Relaxed structures from a DFT study of W(NtBu)2(NMe2)2 adsorbed on bare bixbyite Y2O3(111)

They can include metastable forms and reference structures, such as a clean host or a free molecule. Learned potentials proposed many of the starting structures, and made any amorphous part.

A slab (C12H30N4O72WY48), relaxed in r2SCAN+rVV10 with the first 40 atoms held:
167
Lattice="14.9658 0 0 -7.4829 12.9608 0 0 0 32" pbc="T T F"
O -0.028 6.558 5
O -1.793 9.699 5
O 1.81 9.658 5.001
O 3.585 6.307 5.317
O -3.818 6.697 5.316
O 0.222 12.912 5.317
O 9.199 3.11 5.449
O 7.665 6.412 5.45
O 10.955 0.029 5.457
O 5.573 3.434 5.451
O 2.027 3.454 5.459
O 9.457 9.473 5.458
Y 7.277 2.026 5.811
Y 9.565 5.29 5.811
Y 5.596 5.64 5.811
Y -0.003 8.639 5.75
Y -1.866 5.791 5.893
Y 3.393 8.45 5.894
Y -1.538 11.675 5.894
Y 11.103 2.109 6.04
Y 3.754 2.286 6.041
Y 1.62 5.535 6.039
Y 7.582 8.562 6.041
Y -3.504 8.785 6.039
Y 1.873 11.597 6.039
Y 0.318 2.337 6.259
Y -5.621 11.512 6.259
Y 5.294 12.068 6.259
O 1.976 0.774 6.368
O 13.301 1.325 6.368
O 7.161 10.857 6.368
O 5.379 0.816 6.641
O 11.563 4.25 6.64
O 5.496 7.889 6.642
O -0.355 4.382 6.806
O 3.86 10.463 6.805
O -3.515 11.072 6.805
O -1.696 7.598 7.076
O 1.743 7.694 7.076
O -0.058 10.624 7.076
O 7.549 2.276 7.975
O 5.68 5.269 7.971
O 9.201 5.396 7.973
O 11.001 1.899 8.219
O 3.627 2.478 8.212
O 7.815 8.575 8.209
O 0.287 2.114 8.449
O 1.997 5.113 8.368
O -4.049 8.653 8.354
O -5.805 11.645 8.439
O 2.033 12.134 8.352
O 5.506 12.165 8.448
Y 2.137 0.87 8.826
Y 5.575 1.332 8.807
Y 11.018 4.167 8.819
Y 5.847 7.454 8.804
Y 7.169 10.666 8.83
Y 13.135 1.427 8.859
Y -0.023 4.328 9.046
Y 7.476 4.315 9.004
Y -3.74 10.786 9.018
Y 3.736 10.798 9.009
Y 9.107 1.176 9.21
Y 3.946 4.475 9.211
Y 1.822 7.221 9.199
Y 9.384 7.294 9.197
Y -2.125 7.742 9.209
Y 0.301 10.922 9.198
O -0.28 6.51 9.6
O 1.976 9.451 9.582
O -1.688 9.95 9.599
O -2.025 3.519 9.728
O 5.443 9.461 9.68
O -3.44 12.936 9.679
O 7.139 0.059 9.816
O 11.327 6.162 9.809
O 3.973 6.731 9.807
O 9.271 3.358 10.041
O 7.397 6.349 10.049
O 5.753 3.232 10.053
O 1.699 1.026 10.95
O 13.226 0.968 10.995
O 7.535 10.956 10.961
O -3.976 10.506 11.236
O 3.623 11.131 11.226
O 0.275 4.266 11.319
O 9.457 0.74 11.381
O 3.387 4.378 11.373
O 9.54 7.83 11.367
O 1.67 7.325 11.58
O -1.944 7.826 11.587
O 0.312 10.732 11.665
Y -0.276 6.335 11.845
Y 2.185 9.531 11.762
Y -1.871 10.059 11.785
Y 7.373 0.059 11.984
Y 3.86 6.523 11.981
Y 11.14 6.455 12.011
Y 5.599 9.992 11.994
Y -3.982 12.799 11.991
Y 11.558 0.178 12.123
Y 1.869 2.837 12.126
Y -1.607 3.071 12.148
Y 9.013 9.911 12.149
Y 9.343 2.99 12.192
Y 5.388 3.339 12.214
Y 7.662 6.603 12.21
Y 7.49 12.929 12.259
O 7.285 2.214 12.584
O 9.371 5.196 12.574
O 5.752 5.515 12.59
O 4.002 8.6 12.583
O -1.982 12.108 12.577
O 3.807 1.933 12.723
O 11.347 2.322 12.716
O 7.246 8.676 12.735
O -2.12 5.232 12.822
O 0.072 2.011 13.032
O -5.69 11.883 13.04
O 5.659 11.937 13.036
H 2.078 5.862 13.541
H 0.933 8.464 13.721
H -1.8 8.623 14.073
H -3.468 9.293 14.152
N -3.305 7.178 14.327
N -0.163 6.324 14.472
C -2.778 8.521 14.55
C 2.23 6.04 14.61
H 9.635 7.752 14.593
W -1.825 5.672 14.811
H 3.176 6.56 14.791
C 1.146 8.34 14.787
N -1.638 3.636 14.905
H 9.988 6.062 14.975
C 10.388 7.075 15.04
H 2.141 8.731 15.009
H 11.224 3.508 15.057
H 2.272 5.065 15.1
C 1.027 6.848 15.137
H 12.069 1.982 15.24
H 0.44 3.53 15.214
H 0.399 8.912 15.341
C 12.124 3.049 15.48
H -0.437 2.054 15.58
C -0.482 3.145 15.648
H -2.644 8.752 15.616
H 10.482 7.359 16.094
H 12.109 3.17 16.573
N -2.114 5.88 16.552
H -0.527 3.441 16.707
C 0.992 6.702 16.654
H 0.885 5.653 16.931
H 1.917 7.09 17.087
H 0.15 7.251 17.07
H 10.304 5.9 17.557
H -3.278 8.034 17.772
H 11.044 4.34 17.931
C -2.513 5.999 17.932
C 11.057 5.404 18.168
H -1.556 7.944 18.165
C -2.528 7.481 18.339
H -1.497 4.188 18.57
H -0.509 5.649 18.72
C -1.516 5.247 18.827
H 10.779 5.524 19.217
H -2.767 7.575 19.4
H -1.816 5.342 19.873

A slab (C12H30N4O72WY48), relaxed in r2SCAN+rVV10 with the first 40 atoms held:
167
Lattice="14.9658 0 0 -7.4829 12.9608 0 0 0 32" pbc="T T F"
O -0.028 6.558 5
O -1.793 9.699 5
O 1.81 9.658 5.001
O 3.585 6.307 5.317
O -3.818 6.697 5.316
O 0.222 12.912 5.317
O 9.199 3.11 5.449
O 7.665 6.412 5.45
O 10.955 0.029 5.457
O 5.573 3.434 5.451
O 2.027 3.454 5.459
O 9.457 9.473 5.458
Y 7.277 2.026 5.811
Y 9.565 5.29 5.811
Y 5.596 5.64 5.811
Y -0.003 8.639 5.75
Y -1.866 5.791 5.893
Y 3.393 8.45 5.894
Y -1.538 11.675 5.894
Y 11.103 2.109 6.04
Y 3.754 2.286 6.041
Y 1.62 5.535 6.039
Y 7.582 8.562 6.041
Y -3.504 8.785 6.039
Y 1.873 11.597 6.039
Y 0.318 2.337 6.259
Y -5.621 11.512 6.259
Y 5.294 12.068 6.259
O 1.976 0.774 6.368
O 13.301 1.325 6.368
O 7.161 10.857 6.368
O 5.379 0.816 6.641
O 11.563 4.25 6.64
O 5.496 7.889 6.642
O -0.355 4.382 6.806
O 3.86 10.463 6.805
O -3.515 11.072 6.805
O -1.696 7.598 7.076
O 1.743 7.694 7.076
O -0.058 10.624 7.076
O 7.549 2.276 7.977
O 5.683 5.27 7.973
O 9.215 5.4 7.982
O 10.995 1.902 8.217
O 3.625 2.478 8.214
O 7.825 8.571 8.218
O 0.289 2.113 8.438
O 2.013 5.12 8.354
O -4.045 8.644 8.366
O -5.805 11.647 8.441
O 2.03 12.135 8.355
O 5.502 12.16 8.44
Y 2.131 0.874 8.835
Y 5.572 1.333 8.808
Y 13.134 1.416 8.82
Y 11.011 4.175 8.826
Y 5.858 7.455 8.806
Y 7.169 10.666 8.836
Y -0.002 4.336 9.015
Y 7.478 4.315 9.008
Y -3.743 10.788 9.019
Y 3.733 10.794 9.009
Y 9.103 1.178 9.218
Y 3.951 4.475 9.216
Y 1.831 7.226 9.195
Y 9.4 7.287 9.239
Y -2.132 7.735 9.22
Y 0.299 10.924 9.199
O -0.273 6.525 9.565
O 1.969 9.45 9.588
O -1.691 9.946 9.605
O -2.014 3.511 9.689
O 5.441 9.46 9.677
O -3.448 12.941 9.685
O 7.133 0.058 9.819
O 3.982 6.731 9.816
O 11.341 6.144 9.887
O 9.269 3.36 10.05
O 5.751 3.232 10.056
O 7.406 6.345 10.054
O 13.227 0.948 10.953
O 1.678 1.047 10.964
O 7.515 10.983 10.964
O 0.301 4.253 11.243
O -3.985 10.518 11.233
O 3.614 11.128 11.223
O 9.444 0.739 11.39
O 3.382 4.382 11.381
O 9.568 7.821 11.401
O 1.687 7.32 11.594
O -1.942 7.842 11.63
O 0.306 10.735 11.677
Y -0.27 6.324 11.813
Y 2.174 9.526 11.769
Y -1.872 10.069 11.785
Y 7.365 0.068 11.991
Y -1.637 3.076 11.966
Y 3.852 6.528 11.983
Y 5.59 10 11.992
Y -3.995 12.81 11.996
Y 11.553 0.179 12.106
Y 1.851 2.86 12.136
Y 11.181 6.464 12.132
Y 9.005 9.918 12.145
Y 9.346 3.003 12.206
Y 5.382 3.342 12.22
Y 7.665 6.601 12.212
Y 7.472 12.954 12.277
O 7.282 2.222 12.588
O 11.366 2.327 12.64
O 9.381 5.212 12.589
O 5.75 5.514 12.589
O 3.991 8.606 12.59
O -1.993 12.116 12.582
O 3.791 1.943 12.729
O 7.23 8.675 12.702
O -1.997 5.175 12.818
O -0.007 2.085 13.048
O -5.71 11.903 13.038
O 5.648 11.951 13.038
H -4.075 9.208 13.661
H 1.932 5.172 13.938
H 0.528 4.093 14.207
H 9.486 8.236 14.231
N 0.08 6.163 14.251
H 1.641 7.573 14.418
C 0.985 5.048 14.506
C -4.63 8.854 14.543
N -3.126 6.947 14.593
H -0.001 8.236 14.599
H 10.211 4.445 14.783
C 0.638 7.378 14.829
W -1.897 5.624 14.893
H 10.474 2.697 15.014
H -2.069 9.451 14.974
N 12.196 3.866 15.145
H -5.011 9.731 15.07
H 12.71 1.841 15.221
C 10.776 3.701 15.349
C -3.663 8.043 15.407
H -0.934 2.927 15.59
H 1.268 4.967 15.563
C 12.958 2.784 15.727
C -2.541 8.986 15.848
H 0.724 7.318 15.923
H 9.744 6.829 16.281
H 10.505 3.789 16.414
H -1.779 8.439 16.397
H -2.932 9.79 16.475
N -1.432 5.854 16.593
C 10.545 7.493 16.614
H 12.754 2.66 16.802
H -3.742 6.92 17.242
H 10.107 8.302 17.203
H 0.238 4.075 17.669
H 1.083 5.637 17.681
C -1.068 5.782 17.981
C 0.277 5.06 18.138
H -0.216 7.785 18.06
H -2.197 3.968 18.382
H -3.125 5.451 18.623
C -0.956 7.185 18.593
H -1.914 7.706 18.558
C -2.144 4.993 18.747
H 0.512 4.93 19.197
H -0.647 7.112 19.638
H -1.906 4.972 19.813

A slab (C12H30N4O72WY48), relaxed in r2SCAN+rVV10 with the first 40 atoms held:
167
Lattice="14.9658 0 0 -7.4829 12.9608 0 0 0 32" pbc="T T F"
O -0.028 6.558 5
O -1.793 9.699 5
O 1.81 9.658 5.001
O 3.585 6.307 5.317
O -3.818 6.697 5.316
O 0.222 12.912 5.317
O 9.199 3.11 5.449
O 7.665 6.412 5.45
O 10.955 0.029 5.457
O 5.573 3.434 5.451
O 2.027 3.454 5.459
O 9.457 9.473 5.458
Y 7.277 2.026 5.811
Y 9.565 5.29 5.811
Y 5.596 5.64 5.811
Y -0.003 8.639 5.75
Y -1.866 5.791 5.893
Y 3.393 8.45 5.894
Y -1.538 11.675 5.894
Y 11.103 2.109 6.04
Y 3.754 2.286 6.041
Y 1.62 5.535 6.039
Y 7.582 8.562 6.041
Y -3.504 8.785 6.039
Y 1.873 11.597 6.039
Y 0.318 2.337 6.259
Y -5.621 11.512 6.259
Y 5.294 12.068 6.259
O 1.976 0.774 6.368
O 13.301 1.325 6.368
O 7.161 10.857 6.368
O 5.379 0.816 6.641
O 11.563 4.25 6.64
O 5.496 7.889 6.642
O -0.355 4.382 6.806
O 3.86 10.463 6.805
O -3.515 11.072 6.805
O -1.696 7.598 7.076
O 1.743 7.694 7.076
O -0.058 10.624 7.076
O 7.55 2.289 7.975
O 5.671 5.277 7.985
O 9.211 5.399 7.976
O 10.998 1.899 8.213
O 3.623 2.493 8.22
O 7.817 8.574 8.217
O 0.29 2.108 8.439
O 2.014 5.134 8.368
O -4.045 8.653 8.355
O -5.805 11.646 8.44
O 2.036 12.146 8.354
O 5.502 12.154 8.438
Y 2.135 0.877 8.836
Y 5.572 1.348 8.808
Y 13.136 1.408 8.835
Y 11.016 4.158 8.807
Y 5.842 7.448 8.823
Y 7.166 10.668 8.822
Y 0.003 4.326 9.017
Y 7.481 4.32 9.011
Y -3.737 10.796 9.01
Y 3.722 10.79 9.015
Y 9.107 1.185 9.217
Y 3.946 4.497 9.247
Y 1.842 7.247 9.221
Y 9.391 7.296 9.217
Y -2.128 7.756 9.2
Y 0.303 10.934 9.196
O -0.289 6.522 9.607
O 1.962 9.464 9.562
O -1.692 9.941 9.589
O -2.012 3.501 9.682
O 5.443 9.46 9.692
O -3.44 12.944 9.677
O 7.137 0.084 9.816
O 11.344 6.149 9.817
O 3.973 6.749 9.879
O 7.42 6.351 10.047
O 5.754 3.243 10.061
O 9.282 3.365 10.056
O 13.213 0.928 10.966
O 1.684 1.025 10.967
O 7.523 10.985 10.956
O 0.355 4.235 11.22
O -3.967 10.526 11.223
O 3.643 11.096 11.242
O 9.471 0.739 11.382
O 3.391 4.391 11.43
O 9.601 7.814 11.389
O 1.669 7.36 11.619
O 0.294 10.764 11.595
O -1.963 7.855 11.681
Y -0.297 6.295 11.792
Y 2.135 9.562 11.814
Y -1.858 10.078 11.771
Y 7.378 0.073 11.984
Y -1.623 3.094 11.989
Y 11.224 6.346 11.989
Y 5.63 10.009 11.969
Y -3.978 12.801 11.99
Y 11.554 0.173 12.138
Y 3.8 6.472 12.115
Y 9.027 9.919 12.107
Y 1.86 2.836 12.151
Y 9.373 2.992 12.221
Y 5.41 3.34 12.221
Y 7.696 6.598 12.204
Y 7.484 12.955 12.283
O 7.307 2.224 12.593
O -2.018 5.172 12.576
O 9.401 5.197 12.587
O 5.772 5.524 12.565
O 7.262 8.684 12.647
O -1.974 12.114 12.59
O 3.826 1.922 12.694
O 11.38 2.312 12.727
O 3.996 8.653 12.832
O -5.698 11.88 13.037
O 0.021 2.067 13.051
O 5.669 11.915 13.054
H 1.458 5.136 13.371
H 1.94 11.961 13.93
H 3.662 4.149 14.224
H 3.587 11.316 14.198
N 2.051 9.863 14.252
C 1.17 5.213 14.429
H 0.023 10.431 14.403
H 0.401 5.989 14.523
C 2.535 11.215 14.5
N 3.047 6.728 14.598
H 0.721 4.266 14.741
H 0.349 8.696 14.658
H 5.995 6.541 14.809
C 0.729 9.706 14.842
W 3.54 8.452 14.91
H 7.376 7.647 15.022
N 5.501 8.547 15.167
H 7.021 9.979 15.239
C 3.392 4.418 15.25
C 2.407 5.591 15.254
C 6.359 7.405 15.368
H 5.422 10.623 15.533
H 2.463 11.502 15.556
H 2.956 3.532 15.717
C 6.061 9.757 15.724
H 4.307 4.688 15.779
H 0.739 9.861 15.929
H 6.434 7.131 16.434
N 3.106 8.771 16.601
C 1.965 5.874 16.681
H 1.27 6.713 16.704
H 6.233 9.681 16.81
H 1.472 4.994 17.099
H 2.821 6.13 17.304
H 4.108 11.008 17.623
H 2.345 11.198 17.682
H 0.848 9.175 18.035
C 3.026 9.155 17.983
C 3.196 10.675 18.12
H 5.128 8.766 18.375
H 4.079 7.37 18.644
C 1.679 8.76 18.608
H 1.564 7.678 18.652
C 4.156 8.452 18.754
H 3.254 10.953 19.175
H 1.618 9.149 19.627
H 4.098 8.697 19.817

A slab (C12H30N4O72WY48), relaxed in r2SCAN+rVV10 with the first 40 atoms held:
167
Lattice="14.9658 0 0 -7.4829 12.9608 0 0 0 32" pbc="T T F"
O -0.028 6.558 5
O -1.793 9.699 5
O 1.81 9.658 5.001
O 3.585 6.307 5.317
O -3.818 6.697 5.316
O 0.222 12.912 5.317
O 9.199 3.11 5.449
O 7.665 6.412 5.45
O 10.955 0.029 5.457
O 5.573 3.434 5.451
O 2.027 3.454 5.459
O 9.457 9.473 5.458
Y 7.277 2.026 5.811
Y 9.565 5.29 5.811
Y 5.596 5.64 5.811
Y -0.003 8.639 5.75
Y -1.866 5.791 5.893
Y 3.393 8.45 5.894
Y -1.538 11.675 5.894
Y 11.103 2.109 6.04
Y 3.754 2.286 6.041
Y 1.62 5.535 6.039
Y 7.582 8.562 6.041
Y -3.504 8.785 6.039
Y 1.873 11.597 6.039
Y 0.318 2.337 6.259
Y -5.621 11.512 6.259
Y 5.294 12.068 6.259
O 1.976 0.774 6.368
O 13.301 1.325 6.368
O 7.161 10.857 6.368
O 5.379 0.816 6.641
O 11.563 4.25 6.64
O 5.496 7.889 6.642
O -0.355 4.382 6.806
O 3.86 10.463 6.805
O -3.515 11.072 6.805
O -1.696 7.598 7.076
O 1.743 7.694 7.076
O -0.058 10.624 7.076
O 7.557 2.288 7.971
O 5.685 5.269 7.978
O 9.22 5.397 7.975
O 11.004 1.903 8.214
O 3.619 2.486 8.214
O 7.822 8.585 8.214
O 0.289 2.117 8.444
O 2.013 5.13 8.367
O -4.037 8.653 8.352
O -5.82 11.648 8.448
O 2.04 12.147 8.354
O 5.501 12.149 8.443
Y 2.13 0.88 8.838
Y 5.572 1.335 8.801
Y 13.137 1.409 8.838
Y 11.022 4.162 8.807
Y 5.859 7.444 8.811
Y 7.158 10.663 8.838
Y 0.005 4.343 9.038
Y 7.486 4.316 9.013
Y -3.752 10.79 9.015
Y 3.718 10.786 9.013
Y 9.111 1.187 9.213
Y 3.953 4.484 9.223
Y 1.853 7.246 9.22
Y 9.403 7.3 9.207
Y -2.107 7.756 9.207
Y 0.288 10.943 9.187
O 1.949 9.474 9.546
O -0.27 6.535 9.648
O -1.709 9.947 9.589
O -2.005 3.503 9.688
O 5.431 9.444 9.718
O -3.449 12.941 9.68
O 7.142 0.093 9.81
O 11.35 6.159 9.815
O 3.998 6.737 9.833
O 5.75 3.219 10.039
O 7.449 6.362 10.019
O 9.288 3.365 10.057
O 13.203 0.923 10.969
O 1.675 1.035 10.971
O 7.482 10.948 10.989
O -3.999 10.519 11.234
O 0.369 4.268 11.261
O 3.64 11.066 11.261
O 9.481 0.732 11.377
O 3.396 4.382 11.412
O 9.585 7.824 11.394
O 0.263 10.775 11.544
O 1.745 7.36 11.574
O -1.944 7.867 11.691
Y 2.085 9.59 11.79
Y -1.877 10.09 11.772
Y -0.24 6.332 11.869
Y 7.382 0.069 11.978
Y -1.624 3.104 11.988
Y 3.87 6.427 12.047
Y 11.247 6.361 11.985
Y 5.591 10.005 12.006
Y -3.996 12.804 11.99
Y 8.996 9.909 12.143
Y 11.547 0.17 12.155
Y 1.857 2.843 12.171
Y 9.382 2.992 12.221
Y 5.415 3.305 12.195
Y 7.729 6.584 12.178
Y 7.472 12.958 12.286
O 5.84 5.468 12.391
O 7.317 2.217 12.588
O -2.011 5.184 12.555
O 9.43 5.197 12.583
O -1.985 12.134 12.568
O 3.809 1.922 12.711
O 11.384 2.309 12.735
O 7.193 8.649 12.713
O 0.01 2.068 13.047
O -5.715 11.88 13.035
O 5.667 11.902 13.049
O 3.783 8.626 13.069
H 2.168 12.069 13.958
N 1.761 10 14.191
H 3.613 11.034 14.203
H -0.185 4.871 14.298
H -1.497 7.212 14.342
H -0.251 9.441 14.314
H 0.016 11.195 14.343
N 3.955 6.433 14.547
C 2.567 11.172 14.489
H 2.605 4.83 14.621
H 5.679 7.659 14.585
W 2.69 8.124 14.728
C 0.413 10.226 14.682
H 5.99 5.926 14.776
N 1.146 7.171 14.758
H 4.311 4.381 14.876
C 5.301 6.739 15.035
C 3.544 5.147 15.079
C 0.017 5.072 15.354
C -1.225 7.231 15.402
C 0.144 6.574 15.646
H 2.548 11.431 15.557
H 0.913 4.532 15.655
H -1.23 8.263 15.752
H 0.353 10.219 15.782
H -0.825 4.652 15.907
H -1.995 6.681 15.947
H 5.301 6.86 16.127
H 3.389 5.153 16.17
N 3.136 8.588 16.353
H 4.811 10.652 16.68
H 5.704 9.148 16.925
C 0.511 6.754 17.119
H 1.466 6.273 17.331
H 0.603 7.812 17.363
C 4.963 9.817 17.366
C 3.646 9.072 17.609
H 2.447 10.888 17.603
H -0.255 6.308 17.759
H 4.59 7.185 18.132
C 2.62 10.022 18.242
H 5.362 10.207 18.305
H 1.669 9.512 18.399
C 3.876 7.889 18.558
H 2.94 7.362 18.748
H 2.987 10.375 19.208
H 4.271 8.249 19.511

The free adsorbate (C12H30N4W), relaxed in r2SCAN+rVV10:
47
C12H30N4W
W -0.404 -0.278 -0.579
C 3.574 0.018 -1.323
C 2.547 0.871 -0.568
C 2.575 2.311 -1.094
C 2.864 0.858 0.93
N 1.242 0.323 -0.802
H 3.352 0.018 -2.392
H 3.545 -1.012 -0.965
H 4.583 0.41 -1.178
H 1.83 2.915 -0.574
H 3.56 2.758 -0.94
H 2.349 2.329 -2.161
H 2.83 -0.164 1.312
H 2.127 1.452 1.474
H 3.857 1.271 1.121
C -1.183 1.483 2.746
C -1.219 -0.024 2.471
C -0.091 -0.725 3.234
C -2.574 -0.599 2.902
N -1.058 -0.247 1.061
H -0.224 1.898 2.433
H -1.973 1.988 2.188
H -1.323 1.685 3.811
H -0.096 -1.794 3.014
H 0.875 -0.318 2.933
H -0.21 -0.588 4.311
H -3.384 -0.114 2.354
H -2.736 -0.443 3.971
H -2.613 -1.67 2.698
C -2.979 1.079 -1.403
N -1.572 0.858 -1.678
C -1.141 1.573 -2.864
H -3.189 2.152 -1.287
H -3.606 0.708 -2.226
H -3.275 0.569 -0.488
H -1.686 1.228 -3.753
H -0.076 1.424 -3.034
H -1.33 2.65 -2.759
C -1.316 -3.168 -0.654
N -0.418 -2.152 -1.168
C 0.477 -2.687 -2.177
H -1.952 -2.756 0.127
H -0.749 -4.011 -0.234
H -1.958 -3.568 -1.451
H 1.172 -1.922 -2.518
H -0.084 -3.06 -3.045
H 1.058 -3.529 -1.774
